Computed values

DFT (r2SCAN) predicts that a Ga vacancy near the interface of SiO2 on the polar faces of Al0.25Ga0.75N (0.8 Å into the Al0.25Ga0.75N from interface 1, the metal face, (0001), of Al0.25Ga0.75N against SiO2, at a site bonded to 3 N + 1 O) (remark: one site in one model; shallow levels aren't counted; the defect moves or rebonds away from this site; includes a wider rearrangement of the stack) has a most stable defect charge state with the Fermi energy at the valence-band maximum of Al0.25Ga0.75N of 3 e and an equilibrium charge state with E_F at the conduction band edge of Al0.25Ga0.75N of -3 e.
hybrid DFT (HSE06) gives the Se-substituted N dangling bond (three Al back-bonds) near the Al2O3/Al0.25Ga0.75N(0001) interface (interface 2 (Al2O3 on N-polar Al0.25Ga0.75N(000-1)), 1.3 Å into the Al0.25Ga0.75N) (remark: one site in one model; shallow levels aren't counted; the carrier is trapped on other atoms nearby) a most stable defect charge state with the Fermi energy at the valence-band maximum of Al0.25Ga0.75N of 1 e and an equilibrium charge state with E_F at the conduction band edge of Al0.25Ga0.75N of 0.00 e.
DFT (r2SCAN) predicts that a •N≡Si2Ga dangling bond with an added H, near the interface of Si3N4 on polar-face Al0.25Ga0.75N (1.1 Å inside a-Si3N4, from interface 1, the metal face (0001) of Al0.25Ga0.75N against Si3N4) (remark: one site in one model; shallow levels aren't counted; a lower structure may be missing; the carrier is trapped on other atoms nearby) has a most stable defect charge state with the Fermi energy at the valence-band maximum of Al0.25Ga0.75N of 1 e and an equilibrium charge state with E_F at the conduction band edge of Al0.25Ga0.75N of 0.00 e.